Stillinger-Weber (force field) predicts that rhombohedral Cd2HgZn2Te5 (R3m) (R3m configuration, 10% heteroatomic pairs) has an energy relative to the R3m ordering with 20% unlike pairs of 0.009 meV atom⁻¹.
HSE06 hybrid DFT predicts that rhombohedral BaAgZn2 (R-3m) has an E_form of -0.19 eV atom⁻¹.
DFT (PBEsol) predicts that monoclinic MnCo4Pt (P2/m) (+4.5% [100] uniaxial strain, lateral dimensions fixed) has a magnetic moment of 1.69 Bohr magnetons per atom.
DFT (PBEsol) predicts that monoclinic NiVO4 (C2/m) (+3% [010] uniaxial strain, lateral dimensions fixed) (remark: doubtful) has a total energy per atom referenced to zero strain of 8.889 meV atom⁻¹ and a tension-positive uniaxial stress of 8.175 GPa.